DFT results

crystal, symmetry, system, method, result, measured
ScKN₂I₂, "P4/mbm, #127", -, optB88-vdW, lowest zone-center optical phonon frequency (negative if imaginary) -69.59 cm-1, -
1T-HfS2, P-3m1, +0.8% biaxial strain in the (0001) plane, PBE+D3(BJ), lowest zone-center optical phonon frequency (negative if imaginary) 150.1 cm-1; ε_∞ (isotropic average) 8.803; directionally averaged long-wavelength refractive index 2.967, "unstrained HfS2 (CdI2 type, P-3m1): electronic permittivity = 5.3 (in the basal plane, 298 K, infrared reflectance); unstrained HfS2 (P-3m1): refractive index = 2.49"
cinnabar HgTe, "P3₁21, #152", -, MACE-MPA-0 (machine-learned potential), lowest zone-center optical phonon frequency (negative if imaginary) 23.58 cm-1, -
α-AlH₃, -, (0001)-plane biaxial strain: -1.6%, MACE-MPA-0 (machine-learned potential), lowest zone-center optical phonon frequency (negative if imaginary) 333.0 cm-1, -
Nb₂CaBaO₆, "Amm2, #38", -, SevenNet-l3i5 (machine-learned potential), lowest zone-center optical phonon frequency (negative if imaginary) -64.33 cm-1, -
Ni2CuSn, Pmm2, -, MACE-MPA-0 (machine-learned potential), lowest zone-center optical phonon frequency (negative if imaginary) 90.73 cm-1, -
Co₂Pt₃Fe, "Pmmm, #47", -, EAM (force field), lowest zone-center optical phonon frequency (negative if imaginary) 33.67 cm-1, -
hexagonal FeSe, -, -, PET-OMat-S (machine-learned potential), lowest zone-center optical phonon frequency (negative if imaginary) 64.05 cm-1, -
In₂B₂P₃Sb, "Cmm2, #35", -, PET-OMAD-S (machine-learned potential), lowest zone-center optical phonon frequency (negative if imaginary) 36.57 cm-1, -
Rb₂FBr, "P4/mbm, #127", under 4 GPa, PBE, lowest zone-center optical phonon frequency (negative if imaginary) -38.24 cm-1; ε_∞ (isotropic average) 2.642, -
Sn₂CuAg, "P3̄m1, #164", -, PET-OMat-S (machine-learned potential), lowest zone-center optical phonon frequency (negative if imaginary) 77.55 cm-1, -
Al₂GaIn₃N₆, "P3m1, #156", -, PET-OMat-S (machine-learned potential), lowest zone-center optical phonon frequency (negative if imaginary) 56.45 cm-1, -
Ni₃Co₃Mn₂, "P4̄m2, #115", -, MEAM (force field), lowest zone-center optical phonon frequency (negative if imaginary) 139.8 cm-1, -
SnHfS₂Se₂, "P3m1, #156", [112̄0] axis strained uniaxially by -2.25%, rVV10, lowest zone-center optical phonon frequency (negative if imaginary) 18.36 cm-1, -
Al₃P₂As, "Imm2, #44", -, r2SCAN+D3(BJ)-ATM, lowest zone-center optical phonon frequency (negative if imaginary) 118.5 cm-1; ε_∞ (isotropic average) 7.601; directionally averaged long-wavelength refractive index 2.757, -
CoCl₂, -, "2D sheet, ε = +1.5% along the shortest lattice translation, zero transverse strain", PW91, lowest zone-center optical phonon frequency (negative if imaginary) 151.7 cm-1, -